Simulation summary

S₈Se₂Sn₄Zr (P3m1, trigonal), +1% biaxial strain in the (0001) plane by PBE+D3(BJ) → strain-induced change in total energy 1.950 meV atom⁻¹, mean biaxial stress (tension positive) 1.384 GPa
Hf₃O₈Zr (I-42m, tetragonal), +2.4% biaxial strain in the (100) plane, other dimensions held by PET-OMAD-S (machine-learned potential) → strain-induced change in total energy 16.16 meV atom⁻¹, mean biaxial stress (tension positive) 9.243 GPa
rhombohedral KNbO3 (R3m), +0.8% biaxial strain in the (0001) plane by DFT-LDA → strain-induced change in total energy 1.702 meV atom⁻¹, mean biaxial stress (tension positive) 2.662 GPa
Mg₂O₅Zn₃ (R3m, rhombohedral), +2.4% biaxial strain in the (0001) plane by DFT (PBEsol) → strain-induced change in total energy 9.472 meV atom⁻¹, mean biaxial stress (tension positive) 5.879 GPa
HfSSe (P2/m, monoclinic), -1.5% biaxial strain in the (100) plane by DFT-LDA → strain-induced change in total energy 5.973 meV atom⁻¹, mean biaxial stress (tension positive) -2.581 GPa
AgAu₃Pd₂ (C2/m, monoclinic), +1% biaxial strain in the (001) plane by r2SCAN meta-GGA (remark: doubtful: two programs disagree under PBEsol) → strain-induced change in total energy 2.037 meV atom⁻¹
α-N₄Si₃ (P31c, trigonal), -0.5% biaxial strain in the (0001) plane by DFT (PBE) → strain-induced change in total energy 0.847 meV atom⁻¹, mean biaxial stress (tension positive) -2.380 GPa
Ga₆N₅P (Cm, monoclinic), +2% biaxial strain in the (001) plane by PET-MAD-S 1.6 (machine-learned potential) → strain-induced change in total energy 8.659 meV atom⁻¹, mean biaxial stress (tension positive) 5.446 GPa
GeO₄Sn (Cmmm, orthorhombic), +0.75% uniaxial strain along [010] by r2SCAN meta-GGA → strain-induced change in total energy 0.702 meV atom⁻¹, σ (uniaxial, tension positive) 3.249 GPa
BaSrTi2O6 (P4/mmm), +1.5% uniaxial strain along [001] by PET-OMat-S (machine-learned potential) → strain-induced change in total energy 2.009 meV atom⁻¹, σ (uniaxial, tension positive) 3.329 GPa
AlGaN₂ (P3m1, trigonal), +1% biaxial strain in the (0001) plane by CHGNet 0.3.0 (machine-learned potential) → strain-induced change in total energy 2.046 meV atom⁻¹, mean biaxial stress (tension positive) 2.866 GPa
O₂V(R), -2% biaxial strain in the (001) plane by DFT (PBEsol) (remark: doubtful) → strain-induced change in total energy 11.59 meV atom⁻¹
KSbO3 (R-3), +4.5% shear strain between [0001] and [11-20] by DFT (PBE) → strain-induced change in total energy 2.173 meV atom⁻¹, shear stress 0.967 GPa
AgGeY (P-62m, hexagonal), -3% uniaxial strain along [11-20], other dimensions held by PET-OMat-S (machine-learned potential) → strain-induced change in total energy 8.334 meV atom⁻¹, σ (uniaxial, tension positive) -4.395 GPa
In6P5Sb (Cm), -0.5% uniaxial strain along [100] by GFN1-xTB (tight binding) → strain-induced change in total energy 0.091 meV atom⁻¹, σ (uniaxial, tension positive) -0.215 GPa
zincblende GaP (F-43m, cubic), -1% biaxial strain in the (110) plane by PET-OMAD-S (machine-learned potential) → strain-induced change in total energy 2.039 meV atom⁻¹, mean biaxial stress (tension positive) -1.656 GPa